{"formula": "InGaSb2", "sg": "No. 8", "xc": "PBEsol", "energy relative to the Cm order with 58% unlike pairs [meV/atom]": 10.53}
{"formula": "Sn4Se5S3", "sg": "Cm", "case": "Cm order with 50% unlike pairs", "xc": "optB88-vdW", "remark": "doubtful: it includes the strain energy of another functional's geometry", "energy relative to the Cm order with 58% unlike pairs [meV/atom]": -0.686}